Task: estimate the DFT (PBEsol) result for randomly placed Cu atoms on W sites in WC [P-6m2] (2.9 per 100 lattice sites, or 6% of the W sites).
Answer: root-mean-square displacement of the atoms from their lattice sites 0.04 Å and largest principal strain against the perfect crystal at equal volume (in any cell, uncertain by up to 2 points) 0.3 %

Q: What does HISS + transition-state theory with a kT/h prefactor give for threefold-coordinated Si atom bonded to two Si and one O, close to the HfSiO4/Si(001) interface (0.7 Å into the Si from interface 1, the upper (001) face of Si against HfSiO4, total charge +1, reaction: Si-H + H in a bond of the channel → bare Si + H2) (remark: one path at one site in one model; the reactants have a lower arrangement; the same calculation in HSE06 missed its lab check)?
A: The log10 of the zero-point-corrected forward rate per second (at 125 °C) is -0.2 and the log10 of the zero-point-corrected forward rate per second (at 400 °C) is 5.4.

Q: What does ωB97M-V//ωB97X-D3(BJ) give for the gas-phase reaction Mo(CH2CHCH2)4 + HI → Mo(CH2CHCH2)3I + CH3CHCH2 (remark: this method missed its lab check on transition metals' reaction enthalpies)?
A: The reaction enthalpy at 298 K is -76.1 kJ/mol, the Gibbs energy of reaction at 100 °C and 1 bar is -103.9 kJ/mol, the Gibbs energy of reaction at 200 °C and 1 bar is -110.7 kJ/mol, the Gibbs energy of reaction at 300 °C and 1 bar is -117.2 kJ/mol and the Gibbs energy of reaction at 400 °C and 1 bar is -123.4 kJ/mol.

Task: estimate the r²SCAN+rVV10 result for Tm-doped m-HfO2 (P21/c), 6.25 cat% Tm, with 1.56% compensating O vacancies (fully relaxed Hf30Tm2O63 supercell, one special quasi-random structure).
Answer: density 10.064 g/cm³ and effective polar phonon frequency 343 cm-1

Task: estimate the DD-PBE0 on HSE06 geometries result for an Al–Cl defect pair (Al_{Si}–Cl_{C}) in 4H-SiC (4H polytype, charge +1, spin 1/2, on the hexagonal site of C and the hexagonal site of Si, about Cs symmetry, nucleus: C with 4 Si at 1.86 to 1.90 Å, 4.37 Å from the atom with the most spin, mean of 2 alike).
Answer: isotropic ¹³C hyperfine coupling a 23.7 MHz, axial ¹³C hyperfine coupling b (A∥ = a + 2b) 1.05 MHz and net spin on the atom (in its Voronoi cell) 0.013 electrons

Q: What does RPBE//rev-vdW-DF2 give for the reaction SiH2I2* → SiHI2* + H* on Si-terminated CoSi2(111) precovered with 1.3 iPr-amd per nm² (1.49 nm² cell, iPr-amd: N,N'-diisopropylacetamidinate) (remark: the barrier may be too low, as DFT didn't follow the whole path)?
A: The reverse activation barrier from the separately adsorbed products is 1.46 eV and the energy of the transition state relative to the gas-phase reactant is 1.86 eV.

Task: estimate the PBE0-D3(BJ)/SMD//B3LYP-D4 with no outer waters result for the aqueous conversion of [Co(C5H7O2)2(H2O)2] (octahedral, quartet, ligand bound by 4 carbonyl O) to [Co(C5H7O2)2(H2O)] (trigonal bipyramidal, quartet, ligand bound by 4 carbonyl O) (balanced by liquid water; ligand, in any protonation state: acetylacetonate) (remark: not checked against measurements).
Answer: standard Gibbs energy change at 25 °C 8.7 kJ/mol

Q: What does HSE06 ΔSCF on r²SCAN geometries give for a Ga atom (with a share of the trapped electrons; neighbours O at 1.88, 1.90 and 1.91 Å; nearest metal In at 2.68 Å; 1.76 Å from the defect) at an O vacancy (charge 0; the missing O was bonded to 1 In, 2 Ga and 1 Zn; nearest metals Ga at 1.8 Å, In at 1.8 Å, Zn at 2.5 Å, Ga at 2.5 Å and Ga at 3.5 Å) in amorphous indium gallium zinc oxide with an atomic ratio of In:Ga:Zn = 3:2:1 (remark: not checked against measurements; a learned potential made the glass)?
A: The core-level Ga 2p binding-energy shift (relative to its element's mean in the defect-free film) is -0.18 eV.

Q: What does LAK on r²SCAN geometries give for a Zn atom (bonded to 4 O; 2.45 Å from the defect) at interstitial H (charge +1; as a hydroxyl; nearest metals Zn at 2.4 Å, Zn at 2.5 Å, Zn at 2.6 Å, Zn at 2.8 Å and Zn at 2.8 Å) in amorphous Ga-Zn-O with Ga:Zn = 1:5 (remark: such values missed their lab check; a learned potential made the glass)?
A: The quadrupole coupling C_Q of ⁶⁷Zn is 17.5 MHz.

Task: estimate the rev-vdW-DF2 result for Ir(C2H4)2(acac) adsorbed on Ir(211) precovered with 7.7 O per nm² (1.82 nm² cell, acac: acetylacetonate).
Answer: net Bader charge on the adsorbate 0.76 e, work function change on adsorption -1.48 eV and highest harmonic wavenumber of the adsorbate 3134 cm-1

Q: What does RPBE on r²SCAN geometries give for amorphous WSi2 with one added Re atom (seeded in the largest open-volume sites and relaxed, site-averaged) (remark: the same calculation in r2SCAN missed its lab check; a learned potential made the glass; other atoms move most in some hops; single hops understate the barrier to diffusion)?
A: The barrier of the easiest single hop is 1.54 eV and the solution energy at the easiest hop's saddle (against bulk Re) is 1.03 eV.

Task: estimate the ωB97M-V/SMD//B3LYP-D4 result for the aqueous reaction Si(NH2)3-N(SiH3)2 + HF + H3PO4 (Si–N cleavage, silicon nitride cluster model) (1 M pre-complexed etchant, +3 explicit H2O, associative route) (remark: this method missed its lab check).
Answer: electronic energy of the seventh transition state relative to the separated reactants (Si-O breaks) -135.6 kJ/mol, electronic energy of the seventh intermediate relative to the separated reactants (adduct) -144.9 kJ/mol, electronic energy of the eighth transition state relative to the separated reactants (Si-F forms) -128.8 kJ/mol, electronic energy of the eighth intermediate relative to the separated reactants (adduct) -226.1 kJ/mol, electronic energy of the ninth transition state relative to the separated reactants (H transfer) -170.2 kJ/mol and electronic energy of the ninth intermediate relative to the separated reactants (adduct) -183.8 kJ/mol